Task: estimate the finite-field PBEsol result for those unreacted Si-H bonds that were held in place (4 per cell) around the step SiH4(g) → SiH3* + H* (at two bonded surface atoms (bare Si and bare C)) on 4H-SiC(11-20) covered with hydrogen except at the reacting site (1.1 nm² cell) (remark: not checked against measurements; the product may have lower forms; each bond is taken as a local mode).
Answer: summed infrared intensity of their stretches (after the step, field normal to the surface) 72 km/mol

Task: estimate the finite-field PBEsol result for those unreacted O-H bonds that were held in place (1 per cell) around the step O-H* + O-HfCl3* → (O)2HfCl2* + HCl (earlier: HfCl4 binds at O-H and loses Cl as HCl) on amorphous SiO2 with 4.1 OH per nm² (1.5 nm² cell) (remark: not checked against measurements; one small patch, and a learned potential made the glass; the product may have lower forms; each bond is taken as a local mode).
Answer: summed infrared intensity of their stretches (after the step, field normal to the surface) 0.0 km/mol

Task: estimate the finite-field PBEsol result for those unreacted S-H bonds that were held in place (1 per cell) around the step S-H* + Hf(NMe2)4 → S-Hf(NMe2)3* + HNMe2 on (SH + H)/Ge(100)-(2×1) with one pair on every dimer and all pairs oriented alike along the row (1.3 nm² cell) (remark: not checked against measurements; the product may have lower forms; each bond is taken as a local mode).
Answer: summed infrared intensity of their stretches (after the step, field normal to the surface) 0.0 km/mol

Q: What does finite-field PBEsol give for those unreacted O-H bonds that were held in place (3 per cell) around the step O-H* + MoO2Cl2 → O-MoO2Cl* + HCl on La2O3(0001) (hexagonal, hydroxylated, 10.0 OH/nm²) (1.2 nm² cell) (remark: not checked against measurements; one of several forms of this termination; each bond is taken as a local mode)?
A: The summed infrared intensity of their stretches (before the step, field normal to the surface) is 28 km/mol.